* α-cristobalite SiO2(101) with 4.9 single silanols per nm², reaction Al-O-H* + SiMe3(NMe2) → Al-O-SiMe3* + HNMe2 (next cycle's ligand exchange; following O-H* + AlMe3 → O-AlMe2* + CH4 and then O-AlMe2* + H2O → O-AlMe(OH)* + CH4 and then O-AlMe(OH)* + H2O → O-Al(OH)2* + CH4; the grafted Al is bonded to one O and one OH of the surface), 1.63 nm² cell: r2SCAN+rVV10 (remark: this method missed its lab check on barriers; a higher saddle may lie on the way; the barrier may be largely the molecule's release from another site; the saddle covers only a later part of the step; the starting surface has a lower form) energy barrier relative to the adsorbed reactants 1.21 eV, ΔE_TS (vs. separated reactants) -0.05 eV